cubic intermetallic Al2Y (space group Fd-3m), one excess Y atom, kick-out configuration on an Al site by r²SCAN + dilute-defect thermodynamics (remark: not checked against measurements) -> low-T effective defect formation energy, E_f^eff, for the on-stoichiometry crystal 5.19 eV